DFT-LDA run on Fe6In2N in P4/mmm finished: N(E) within ~0.2 eV of EF = 0.856 states/eV per atom, degree of spin polarisation around EF = -49.37 %, maximum local spin moment = 2.165 μB
HSE06@PBE run on TlPbI3 in Cmcm, +1.2% biaxial strain in the (001) plane finished: calculated smallest direct gap = 2.749 eV; vs measured: unstrained TlPbI3 (Cmcm): band gap = 2.3 eV